DFT results

The reaction Ge-H* + Si2Cl6 → Ge-Si(SiCl3)Cl2* + HCl (ligand exchange on a hydrogen-ended surface; SiCl3 = trichlorosilyl) on Ge(111) whose outermost Ge atoms each hold one H (1.25 nm² surface cell) was studied in r²SCAN+rVV10, where its transition-state interatomic distance of the H–Cl bond made in the reaction equals 1.74 Å, its transition-state interatomic distance of the Si–Ge bond made in the reaction equals 2.90 Å, its TS bond length of the Ge–H bond that is cleaved equals 1.91 Å, its TS bond length of the Si–Cl bond that is cleaved equals 2.77 Å and its lower bound on the imaginary frequency of the transition state equals 758 cm^-1.